Simulation summary

[MS1] rhombohedral Ni3Se2(10-10) slab (#155), 8.6 Å thick: mean density of states in a window of roughly ±0.2 eV centred on E_F = 0.546 states/eV per atom